We ran r2SCAN meta-GGA on Mg4Pd3Au2 (C2/m, monoclinic) and found that its states at Fermi level with spin-orbit coupling is 0.28 per eV per atom.
When Nb2Au3 (I4/mmm, tetragonal) is calculated with r2SCAN meta-GGA, the states at Fermi level with spin-orbit coupling is 0.63 per eV per atom.
We ran r2SCAN meta-GGA on Nb6FePt (Pm-3, cubic) and found that its states at Fermi level with spin-orbit coupling is 0.72 per eV per atom and its cohesive energy with spin-orbit coupling is 6.22 eV/atom.
We ran r2SCAN meta-GGA on LaPdAuSi2 (I-4m2, tetragonal) and found that its states at Fermi level with spin-orbit coupling is 0.36 per eV per atom.
We ran r2SCAN meta-GGA on Hf2VFe3 (R-3m, rhombohedral) and found that its states at Fermi level with spin-orbit coupling is 0.71 per eV per atom and its cohesive energy with spin-orbit coupling is 5.28 eV/atom.
We ran r2SCAN meta-GGA on Y2Ni2Ir5 (R-3m, rhombohedral) and found that its states at Fermi level with spin-orbit coupling is 0.84 per eV per atom and its cohesive energy with spin-orbit coupling is 6.08 eV/atom.
When Y4PdPt3 (Pmm2, orthorhombic) is calculated with r2SCAN meta-GGA, the states at Fermi level with spin-orbit coupling is 0.67 per eV per atom.
When Co3Ni2Ir4 (C2/m, monoclinic) is calculated with r2SCAN meta-GGA, the states at Fermi level with spin-orbit coupling is 0.96 per eV per atom and the cohesive energy with spin-orbit coupling is 5.35 eV/atom.